Compound; Space group; Case; Method; Remark; Result
α-cristobalite SiO2(101) with 4.9 single silanols per nm²; -; "C atom (in C7H20HfN3; bonded to 3 H and N; one of 3 alike) of the adsorbed product of the step O-Hf(NEtMe)3* + MeNH2 → O-Hf(NHMe)(NEtMe)2* + HNEtMe (earlier: Hf(NEtMe)4 binds at O-H and loses NEtMe as HNEtMe), coverage 0.61 per nm²"; HSE06 ΔSCF on r2SCAN+rVV10 geometries; "its lab check passed, but had no case like this; the product may have lower forms"; BE(C 1s) relative to E_vac of the surface prior to adsorption (single-line experimental calibration) 290.87 eV
SnCl4 on fluorinated monoclinic HfO2(-111) with 18.3 F/nm²; -; intact molecule, surface coverage 0.76 nm^-2; ωB97M-V//r2SCAN+rVV10; "not checked against measurements; the surface is metastable, as it has a lower form"; adsorption energy E_ads (negative = exothermic) -0.60 eV
the aqueous cleavage of the Ge-O bond of GeCl2(OH)-OGeH3 (a cluster model of GeO2) by HF2⁻; -; 3 further explicit waters, etchant at 1 mol/L, associative path; r2SCAN-D4/SMD//B3LYP-D4; this method missed its lab check; "G_rel of the reactant complex (RC) at 25 °C, with the infinitely separated reactants set to zero 10.9 kJ mol⁻¹; ΔG_TS1 relative to the sum of the isolated reactants (Ge–F bond making, T = 25 °C) 30.7 kJ mol⁻¹; free energy of intermediate 1 (adduct) at 25 °C with respect to the separated reactants -9.8 kJ mol⁻¹; G(TS2) − G(separated reactants) at 25 °C (TS2: Ge–F formation + 3 H transfers) 13.8 kJ mol⁻¹; G(INT2, adduct) − G(separated reactants) at 25 °C -22.5 kJ mol⁻¹; ΔG(separated reactants → Ge-O cleavage TS3) at 25 °C 7.4 kJ mol⁻¹"
the aqueous cleavage of the Si-C bond of Si(OH)3-CH2SiH3 (a cluster model of SiC or SiCO) by OH⁻; -; 2 further explicit waters, etchant at 1 mol/L, associative path; LC-ωPBE-D3(BJ)/SMD//B3LYP-D4; this method missed its lab check; "Gibbs free energy of activation ΔG‡ at 25 °C for the greatest climb from the reactants or any previously reached minimum 109.7 kJ mol⁻¹; per-bond log10 TST rate (rate in s⁻¹) for 1 M etchant at T = 25 °C -6.4"
tantalum(IV) carbide; Fm-3m; randomly distributed H_C substitutional defects, 2.9 defects per 100 lattice sites, i.e. 6% of the C sublattice; r2SCAN on PBEsol geometries; -; "approx. Ta share of PDOS(E_F) 86 %; approx. C share of PDOS(E_F) 14 %; approx. H share of PDOS(E_F) 0.0 %"
alpha-aluminum(III) oxide; -; C_O-N_O pair, charge +3, C1 symmetry, local vibrational mode: the 2nd highest of 2, shared by the defect's C and N; HSE06 at r2SCAN's lattice; "its lab check passed, but had no case like this; may lie within the host's longitudinal optical band"; wave number within the harmonic approximation 961 cm⁻¹
adsorbed SiH3F on Si-terminated NbSi2(10-12); -; -; optB88-vdW//rev-vdW-DF2; "the same calculation in rev-vdW-DF2 missed its lab check; some starts fell apart, so it may be short-lived"; "E_ads (negative if bound) -0.85 eV; formation energy E_f with respect to gaseous HF, SiH4 and H2 -2.01 eV"
NiCl2 (10-14) surface; -; reaction Ni(SMe2)* + 2 Cl* → Ni vacancy + NiCl2(SMe2)(g) at a top Ni atom (originally bonded to 5 Cl), surface unit cell of 1.44 nm²; RPBE//r2SCAN+rVV10; not checked against measurements; desorption energy (E_des) of the etch product 1.02 eV
polar orthorhombic (Pca21) HfO2 with Sr on 3.12% of the cation sites and compensating vacancies on 1.56% of the O sites; -; (111) film at +2% biaxial strain, one quasi-random Hf31SrO63 cell, uniform polarization reversal with the polar and spacer layers swapping roles; DFT (LDA); not checked against measurements; "energy difference between the reversed and initial states at fixed dopant positions 13.1 meV per formula unit; P_s = ΔP/2 along the c axis 48.4 μC cm⁻²"
third transition state in the aqueous cleavage of the Si-O bond of Si(OSiH3)F2-OSiH3 (a cluster model of SiO2) by HF with HCl; -; "3 further explicit waters, etchant at 1 mol/L, its parts already together, associative path; at this point: Si-O breaks"; ωB97M-V/SMD//B3LYP-D4; -; "Si(central)–O(leaving) Wiberg index 0.22; intrinsic atomic orbital (IAO) charge on the Si center 2.06 e; leaving O atom charge (IAO) -0.86 e"
OH adsorbed on Mo(110) with an F precoverage of 10.7 nm⁻²; -; 1.12 nm² surface supercell; optB88-vdW//rev-vdW-DF2; "the same calculation in rev-vdW-DF2 missed its lab check on clean surfaces; the layer has a lower arrangement that the search missed"; "formation energy relative to H2O(g) and H2(g) -1.37 eV; change in E_ads with respect to the pristine surface (positive = less strongly bound) 0.10 eV"
dizirconium silicide; I4/mcm; -; r2SCAN + Boltzmann transport; this method missed its lab check; "ρ_a(295 K), phonon-limited 30.9 micro-ohm cm; ρ_ph along the c axis at 295 K 11.9 micro-ohm cm; direction-averaged phonon-limited resistivity at 295 K 20.1 micro-ohm cm"